Simulation summary

Formula; Space group; Case; Method; Remark; Result
H interstitial defect in amorphous In2O3; -; realization no. 1 of the 180-atom cell, electron chemical potential at the CBM, atomic reference ½H2; r2SCAN; "a learned potential made the glass; the activation energy is too high, to judge by measurements"; E_form,min + E_mig (long-range), charge +1 -0.61 eV
a-In–Ga–Zn–O with cation ratio In:Ga:Zn = 4:1:1; -; "H atom (neighbours In at 1.86 Å (which has 5 O), In at 1.90 Å (5 O); nearest O at 2.35 and 2.46 Å) at an O vacancy holding one H (charge 0; as H on metal; the missing O was bonded to 3 In and 1 Ga; nearest metals In at 1.8 Å, In at 1.9 Å, In at 2.5 Å, In at 3.3 Å and In at 3.4 Å)"; r2SCAN; "a learned potential made the glass; it may ionize in a larger cell; this form is never the stable one in HSE06"; site-projected s spin magnetisation (PAW sphere) 0.005 electrons
gas-phase dissociative ionization e⁻ + Pd(allyl)F → Pd(allyl)⁺ + F + 2 e⁻; -; -; PBE0-D3(BJ)//ωB97X-D3(BJ); not checked against measurements; thermochemical threshold at 0 K 10.68 eV
splitting of surface-bound SiH2N(C(CH3)(NCH3))(CH3) into surface-bound SiHN(C(CH3)(NCH3))(CH3) and one hydrogen adatom on the (111) face of rhodium; -; -; harmonic transition-state theory on optB88-vdW//rev-vdW-DF2; "the same calculation in rev-vdW-DF2 missed its lab check on barriers; no saddle was found on the path; a reactant or product has no intact minimum"; lg(k_rev/s⁻¹) at 300 °C, site-normalised, unit coverages 11.2
gas-phase dissociative ionization e⁻ + GeCpCl3 → GeCl3 + Cp⁺ + 2 e⁻; -; -; B2GP-PLYP-D3(BJ)//ωB97X-D3(BJ); not checked against measurements; thermochemical threshold at 0 K 10.88 eV
P in place of one W atom 4.6 Å below the W(100) surface; -; -; RPBE on rescaled rev-vdW-DF2 geometries; the same calculation in rev-vdW-DF2 missed its lab check on pure metals; substitutional incorporation energy (P source: gaseous PH3 minus 3/2 H2, W sink: crystalline W) 1.98 eV
pyrrole adsorbed on Ir(111), with a quarter layer of O in fcc hollows (2×2); -; molecular adsorption, coverage 0.98 nm⁻²; vdW-DF2; "not checked against measurements; a bond of the surface opens"; adsorption energy E_ads (negative = exothermic) -0.29 eV
V_O near the SiO2/Al0.25Ga0.75N interface on the polar faces of Al0.25Ga0.75N; -; 1.0 Å into the amorphous SiO2 from interface 1, the metal face, (0001), of Al0.25Ga0.75N against SiO2, total charge +1, reaction: H in the O vacancy → the vacancy + H on a nearby anion; r2SCAN + transition-state theory with a kT/h prefactor; "one path at one site in one model; not checked against measurements"; "order of magnitude, log10(k/s⁻¹), of the forward rate with zero-point vibrational energy correction at 125 °C -10.5; order of magnitude, log10(k/s⁻¹), of the forward rate with zero-point vibrational energy correction at 400 °C -0.7"
cubic GaAs; -; C_i center, charge +1, spin 1/2, about C2v symmetry, nucleus: Ga with 4 As at 2.44 to 2.45 Å, 7.33 Å from the atom with the most spin, mean of 4 alike; HSE06; the isotropic part lacks core polarization; "isotropic hf interaction constant a of ⁶⁹Ga 7.70 MHz; ⁶⁹Ga anisotropic hyperfine parameter b (A∥ = a + 2b) 0.70 MHz"
ScOs2; P63/mmc; r2SCAN structure; PBEsol + Boltzmann transport with a constant relaxation time; "the same calculation in r2SCAN missed its lab check on Hall coefficients for a constant mean free path; a component's sign depends on the scattering that is assumed; so anisotropic that a polycrystal's value can lie far from the mean"; "295 K ordinary Hall coeff. (low field, B along a, − for electrons, + for holes) 0.903 ×10⁻¹⁰ m³/C; normal Hall coefficient at 295 K in a weak magnetic field parallel to c (negative for n-type conduction) -1.89 ×10⁻¹⁰ m³/C; direction-averaged initial slope dρ_H/dB of the ordinary Hall resistivity at 295 K (negative if electron-like) -0.026 ×10⁻¹⁰ m³/C"
organosilicate glass (SiCOH) with two methyl groups to three Si (modelled as Si27C18O45H54); -; one H2 molecule, at one cell's bottleneck, centred 1.58 Å from the nearest atom of the undisturbed glass, closest contact H to H 2.11 Å; rev-vdW-DF2 on r2SCAN+rVV10 geometries; "not checked against measurements; the glass is a bond-switching model"; "E_a for permeation (highest transition state on the easiest route through the glass vs. the free gas) 0.08 eV; diffusion energy barrier ΔE_diff (top of the easiest pathway through the glass, with the lowest-energy site as zero) 0.20 eV"
amorphous InGaZnO4 (cooled at 270 K/ps); -; "O atom (bonded to 1 In, 1 Ga and 1 Zn; 2.85 Å from the defect) at an O vacancy holding one H (charge +1; as H on metal; the missing O was bonded to 2 In and 2 Zn; nearest metals Zn at 1.7 Å, Zn at 2.0 Å, In at 2.1 Å, In at 3.0 Å and In at 3.5 Å)"; HSE06 on r2SCAN geometries; "such values missed their lab check; a learned potential made the glass"; NQCC C_Q for ¹⁷O 5.25 MHz